Calculated properties

trigonal PtAu in P-3m1, #164; GGA-PBEsol; (ρλ)_ab 6.220 10⁻¹⁶ Ω m²; ρ × λ parallel to the c axis 10.28 10⁻¹⁶ Ω m²
Au2CuSi in P4/mmm; r²SCAN; (ρλ)_ab 9.864 10⁻¹⁶ Ω m²; ρ × λ parallel to the c axis 9.785 10⁻¹⁶ Ω m²
tetragonal PdAuIn2 in P4/mmm, #123; r²SCAN; (ρλ)_ab 11.35 10⁻¹⁶ Ω m²; ρ × λ parallel to the c axis 12.81 10⁻¹⁶ Ω m²
tetragonal Zr2Nb in I4/mmm, #139, same cell size and shape as Ta2Nb; r²SCAN; (ρλ)_ab 4.501 10⁻¹⁶ Ω m²; ρ × λ parallel to the c axis 7.559 10⁻¹⁶ Ω m²
rock-salt ZrN, uniaxially strained by -1.2% along [001]; r²SCAN; (ρλ)_ab 6.707 10⁻¹⁶ Ω m²; ρ × λ parallel to the c axis 6.577 10⁻¹⁶ Ω m²; E_strained − E_unstrained 2.940 meV/atom; longitudinal stress in uniaxial tension (+) or compression (−) -6.660 GPa
trigonal LaCu2P2 in P-3m1, #164; GGA-PBEsol; (ρλ)_ab 13.38 10⁻¹⁶ Ω m²; ρ × λ parallel to the c axis 12.96 10⁻¹⁶ Ω m²; Poisson's ratio (Voigt–Reuss–Hill average) 0.342; longitudinal acoustic velocity (polycrystalline average) 5.080 km s⁻¹; isotropic aggregate V_S 2.491 km s⁻¹; Debye temperature Θ_D from the average sound velocity 319.0 K
D022 VNi3 in I4/mmm; r²SCAN; (ρλ)_ab 12.53 10⁻¹⁶ Ω m²; ρ × λ parallel to the c axis 11.49 10⁻¹⁶ Ω m²
hexagonal SrMg3Ag2 in P6/mmm, #191; GGA-PBEsol; (ρλ)_ab 13.34 10⁻¹⁶ Ω m²; ρ × λ parallel to the c axis 9.147 10⁻¹⁶ Ω m²; Poisson's ratio (Voigt–Reuss–Hill average) 0.291; longitudinal acoustic velocity (polycrystalline average) 4.062 km s⁻¹; isotropic aggregate V_S 2.206 km s⁻¹; Debye temperature Θ_D from the average sound velocity 255.8 K